BaCuK2N6O12 [Fmmm, orthorhombic] | DFT (r2SCAN) | density ρ 2.91 g cm⁻³ [measured: density 2.871 g/cm³ (orthorhombic, single crystal, measured density)]
Er2(SeO3)3 [P-1] | DFT (r2SCAN) | 5d orbital population per Er atom (occupied states) 1.2 | centroid of the occupied Er 5d PDOS (E_VBM = 0) -3.28 eV | 4p orbital population per Se atom (occupied states) 2.1 | centroid of the occupied Se 4p PDOS (E_VBM = 0) -4.72 eV | 2p orbital population per O atom (occupied states) 4.9 | centroid of the occupied O 2p PDOS (E_VBM = 0) -2.52 eV
Nb2Ta4W3 [P-3m1, trigonal] | DFT (r2SCAN) | volume-specific absorption cross-section σ_abs/V of a small sphere in H₂O (400–700 nm) 13 μm²/μm³ | volume-specific absorption cross-section σ_abs/V of a small sphere in H₂O (700–1350 nm) 5.6 μm²/μm³
NSi6V10 [P-31m, trigonal] | DFT (r2SCAN) | minimum V–N interatomic distance 2.04 Å | first-neighbor distance r(V–V) 2.39 Å | minimum V–Si interatomic distance 2.45 Å